Formula	Symmetry	Theory	Remark	Result
CuCdGe2P4	I-4, no. 82	PET-OMat-S (machine-learned potential)	-	elastic constant C44 39.96 GPa; Poisson's ratio (Hill average) 0.314; longitudinal speed of sound in a polycrystal 5.051 km/s; transverse speed of sound in a polycrystal 2.632 km/s; elastic Debye temperature 317.8 K
CuAgNa2Te2	P-6m2, no. 187	PET-MAD-S 1.6+D3(BJ) (machine-learned potential)	-	elastic constant C44 10.97 GPa; Poisson's ratio (Hill average) 0.289; longitudinal speed of sound in a polycrystal 3.290 km/s; transverse speed of sound in a polycrystal 1.791 km/s; elastic Debye temperature 205.3 K
Y2ErAuZn2	P-3m1	PET-OMat-S (machine-learned potential)	-	elastic constant C44 29.20 GPa; Poisson's ratio (Hill average) 0.296; longitudinal speed of sound in a polycrystal 3.683 km/s; transverse speed of sound in a polycrystal 1.982 km/s; elastic Debye temperature 232.4 K
CuAuNa2Te2	P-6m2, no. 187	DFT (PBEsol)	-	elastic constant C44 8.21 GPa; Poisson's ratio (Hill average) 0.321; longitudinal speed of sound in a polycrystal 2.968 km/s; transverse speed of sound in a polycrystal 1.525 km/s; elastic Debye temperature 174.1 K
LiAgPbF6	P312	SevenNet-0 (machine-learned potential)	-	elastic constant C44 5.42 GPa; Poisson's ratio (Hill average) 0.421; longitudinal speed of sound in a polycrystal 2.710 km/s; transverse speed of sound in a polycrystal 1.001 km/s; elastic Debye temperature 137.3 K
MgZn2As2	P-3m1	PET-OMat-S (machine-learned potential)	-	elastic constant C44 16.89 GPa; Poisson's ratio (Hill average) 0.301; longitudinal speed of sound in a polycrystal 4.138 km/s; transverse speed of sound in a polycrystal 2.208 km/s; elastic Debye temperature 272.0 K
RhSrP	P-6m2, no. 187	MACE-MPA-0 (machine-learned potential)	-	elastic constant C44 31.88 GPa; Poisson's ratio (Hill average) 0.336; longitudinal speed of sound in a polycrystal 4.827 km/s; transverse speed of sound in a polycrystal 2.400 km/s; elastic Debye temperature 287.5 K
Ti2Hf2N3	I4/mmm, no. 139	MACE-MPA-0 (machine-learned potential)	-	elastic constant C44 125.9 GPa; Poisson's ratio (Hill average) 0.255; longitudinal speed of sound in a polycrystal 6.504 km/s; transverse speed of sound in a polycrystal 3.732 km/s; elastic Debye temperature 535.6 K
MgScPdNi	F-43m	HSE06 hybrid DFT	-	elastic constant C44 45.78 GPa; Poisson's ratio (Hill average) 0.363; longitudinal speed of sound in a polycrystal 4.905 km/s; transverse speed of sound in a polycrystal 2.274 km/s; elastic Debye temperature 302.8 K
Bi2Zn2NaK	P4mm, no. 99	PET-MAD-S 1.6 (machine-learned potential)	-	elastic constant C44 9.33 GPa; Poisson's ratio (Hill average) 0.249; longitudinal speed of sound in a polycrystal 2.277 km/s; transverse speed of sound in a polycrystal 1.317 km/s; elastic Debye temperature 141.7 K
Cu3Si2	R-3m	PET-OMAD-S (machine-learned potential)	-	elastic constant C44 63.01 GPa; Poisson's ratio (Hill average) 0.372; longitudinal speed of sound in a polycrystal 5.151 km/s; transverse speed of sound in a polycrystal 2.325 km/s; elastic Debye temperature 339.2 K
InV3O6	R3, no. 146	MACE-MPA-0 (machine-learned potential)	-	elastic constant C44 61.32 GPa; Poisson's ratio (Hill average) 0.359; longitudinal speed of sound in a polycrystal 6.995 km/s; transverse speed of sound in a polycrystal 3.276 km/s; elastic Debye temperature 490.4 K
stannite Cu2HgSiTe4	I-42m	r2SCAN meta-GGA	-	elastic constant C44 33.49 GPa; Poisson's ratio (Hill average) 0.293; longitudinal speed of sound in a polycrystal 3.580 km/s; transverse speed of sound in a polycrystal 1.937 km/s; elastic Debye temperature 211.9 K
ZnHg3CdTe5	R3m, no. 160	Stillinger-Weber (force field)	-	elastic constant C44 13.78 GPa; Poisson's ratio (Hill average) 0.337; longitudinal speed of sound in a polycrystal 3.039 km/s; transverse speed of sound in a polycrystal 1.507 km/s; elastic Debye temperature 157.7 K
InNiMg	I4mm, no. 107	SevenNet-l3i5 (machine-learned potential)	-	elastic constant C44 42.91 GPa; Poisson's ratio (Hill average) 0.367; longitudinal speed of sound in a polycrystal 3.935 km/s; transverse speed of sound in a polycrystal 1.806 km/s; elastic Debye temperature 236.7 K
SrSbAsO6	P312, no. 149	PET-OMAD-S+D3(BJ) (machine-learned potential)	-	elastic constant C44 42.26 GPa; Poisson's ratio (Hill average) 0.299; longitudinal speed of sound in a polycrystal 5.744 km/s; transverse speed of sound in a polycrystal 3.073 km/s; elastic Debye temperature 430.9 K
GaAlPSb	P-4m2	PET-OMAD-S (machine-learned potential)	-	elastic constant C44 43.02 GPa; Poisson's ratio (Hill average) 0.273; Vickers hardness (empirical estimate) 5.097 GPa; longitudinal speed of sound in a polycrystal 5.031 km/s; transverse speed of sound in a polycrystal 2.810 km/s; elastic Debye temperature 321.9 K
IrRbF6	R-3m, no. 166	SevenNet-0 (machine-learned potential)	-	elastic constant C44 1.28 GPa; Poisson's ratio (Hill average) 0.395; longitudinal speed of sound in a polycrystal 2.018 km/s; transverse speed of sound in a polycrystal 0.841 km/s; elastic Debye temperature 109.3 K
AlGa2InSb4	I-4, no. 82	PET-MAD-S 1.6 (machine-learned potential)	-	elastic constant C44 33.15 GPa; Poisson's ratio (Hill average) 0.271; Vickers hardness (empirical estimate) 3.820 GPa; longitudinal speed of sound in a polycrystal 3.924 km/s; transverse speed of sound in a polycrystal 2.199 km/s; elastic Debye temperature 233.3 K
SnGe3Si2N8	R-3m, no. 166	PET-OMat-S (machine-learned potential)	-	elastic constant C44 153.5 GPa; Poisson's ratio (Hill average) 0.198; Vickers hardness (empirical estimate) 25.48 GPa; longitudinal speed of sound in a polycrystal 8.720 km/s; transverse speed of sound in a polycrystal 5.351 km/s; elastic Debye temperature 811.8 K
MnCo3	R-3m	SevenNet-l3i5 (machine-learned potential)	-	elastic constant C44 85.73 GPa; Poisson's ratio (Hill average) 0.369; longitudinal speed of sound in a polycrystal 7.377 km/s; transverse speed of sound in a polycrystal 3.358 km/s; elastic Debye temperature 518.8 K
Ge4AsP3	I4mm	SevenNet-0 (machine-learned potential)	-	elastic constant C44 5.01 GPa; highest zone-centre vibration of the computed cell 302.1 cm⁻¹; energy of mixing from GeP and GeAs in the I4mm structure -1.395 meV/atom; Poisson's ratio (Hill average) 0.375; longitudinal speed of sound in a polycrystal 4.343 km/s; transverse speed of sound in a polycrystal 1.945 km/s
HgMn3Se3Te	P3m1	DFT (PBEsol)	not the ground state	elastic constant C44 11.36 GPa; largest spin moment on one atom 4.397 μB; Poisson's ratio (Hill average) 0.383; longitudinal speed of sound in a polycrystal 3.327 km/s; transverse speed of sound in a polycrystal 1.447 km/s; elastic Debye temperature 162.6 K
SrLi2Rb2P2	R-3m, no. 166	MACE-MPA-0 (machine-learned potential)	-	elastic constant C44 2.74 GPa; Poisson's ratio (Hill average) 0.332
TiGe2O6	P-31m, no. 162	SevenNet-l3i5 (machine-learned potential)	-	elastic constant C44 140.7 GPa; Poisson's ratio (Hill average) 0.262; longitudinal speed of sound in a polycrystal 8.323 km/s; transverse speed of sound in a polycrystal 4.727 km/s; elastic Debye temperature 728.6 K
Al5Co	I4/mcm, no. 140	SevenNet-l3i5 (machine-learned potential)	-	elastic constant C44 33.73 GPa; Poisson's ratio (Hill average) 0.340; longitudinal speed of sound in a polycrystal 6.370 km/s; transverse speed of sound in a polycrystal 3.135 km/s; elastic Debye temperature 419.8 K
Ge3C	R-3m, no. 166	PET-OMat-S (machine-learned potential)	-	elastic constant C44 40.82 GPa; Poisson's ratio (Hill average) 0.235; longitudinal speed of sound in a polycrystal 4.913 km/s; transverse speed of sound in a polycrystal 2.891 km/s; elastic Debye temperature 363.9 K
SnGe7C4	P3m1, no. 156	PET-MAD-S 1.6 (machine-learned potential)	-	elastic constant C44 66.16 GPa; Poisson's ratio (Hill average) 0.235; Vickers hardness (empirical estimate) 11.04 GPa; longitudinal speed of sound in a polycrystal 5.991 km/s; transverse speed of sound in a polycrystal 3.525 km/s; elastic Debye temperature 462.8 K
Au3RbS2	P-3m1, no. 164	SevenNet-0 (machine-learned potential)	-	elastic constant C44 2.56 GPa; Poisson's ratio (Hill average) 0.401; longitudinal speed of sound in a polycrystal 1.293 km/s; transverse speed of sound in a polycrystal 0.526 km/s; elastic Debye temperature 56.54 K
HfMgO3	R-3, no. 148	PET-OMat-S (machine-learned potential)	-	elastic constant C44 67.97 GPa; Poisson's ratio (Hill average) 0.281; longitudinal speed of sound in a polycrystal 5.846 km/s; transverse speed of sound in a polycrystal 3.228 km/s; elastic Debye temperature 471.5 K
V3Cu2	I4/mmm	SevenNet-0 (machine-learned potential)	-	elastic constant C44 36.43 GPa; Poisson's ratio (Hill average) 0.409; longitudinal speed of sound in a polycrystal 6.334 km/s; transverse speed of sound in a polycrystal 2.489 km/s; elastic Debye temperature 357.4 K
Ga3ZnBa	I4mm, no. 107	PET-OMat-S (machine-learned potential)	-	elastic constant C44 30.49 GPa; Poisson's ratio (Hill average) 0.240; longitudinal speed of sound in a polycrystal 3.614 km/s; transverse speed of sound in a polycrystal 2.114 km/s; elastic Debye temperature 245.1 K